First-principles data

According to HSE06, MoGeSi in Cmmm has a density of electronic states g(E) within roughly 0.2 eV on either side of the Fermi level of 0.055 states/eV per atom, a modulus of rigidity (Hill average) of 182.0 GPa, a Hill-averaged Young's modulus of 422.6 GPa, a νH of 0.161, a longitudinal sound velocity vl (polycrystalline) of 7.622 km/s and a vt (polycrystal) of 4.844 km/s. According to OFR2, PdAuIn in Imma has a density of electronic states g(E) within roughly 0.2 eV on either side of the Fermi level of 0.246 states/eV per atom.